Calculated properties

## amorphous Ga-Zn-O with Ga:Zn = 1:5, O atom (bonded to 4 Zn at 1.91 to 2.12 Å), defect-free, quenched sample 4
r2SCAN meta-GGA results
remark: such values missed their lab check; a learned potential made the glass; the sign means little, as η is near 1
electric quadrupole coupling constant C_Q of the O-17 nucleus: -1.56 MHz
η (EFG): 0.99

## amorphous Ga-Zn oxide (Ga:Zn = 2:1), O atom (bonded to 2 Ga and 1 Zn; 3.96 Å from the defect) at an O vacancy with one H 2.0 Å away (charge -1; as H on metal; the missing O was bonded to 2 Ga and 2 Zn; the metals nearest to the vacant site are Ga at 1.5 Å, Zn at 1.6 Å, Ga at 2.0 Å, Zn at 2.7 Å and Zn at 2.8 Å)
HSE06 on r2SCAN geometries results
remark: such values missed their lab check; a learned potential made the glass; metals trap two of the electrons
electric quadrupole coupling constant C_Q of the O-17 nucleus: 5.39 MHz